DFT results

wurtzite GaN, aluminum dopant on a gallium site, charge 0, C3v symmetry, local vibrational mode: the 2nd highest of 2, in a phonon gap / r2SCAN / share of the mode's kinetic energy (on the defect's Al) 0.48 / share of the mode's kinetic energy (on an N 1.90 Å from the defect's Al) 0.08 / share of the mode's kinetic energy (on a nearby Ga, the higher in share of 2 such) 0.07 / share of the mode's kinetic energy (on a nearby Ga, the lower in share of 2 such) 0.07 / share of the mode's kinetic energy (on an N 1.89 Å from the defect's Al) 0.02 / angle of the motion from the c axis (for the defect's Al) 3 degrees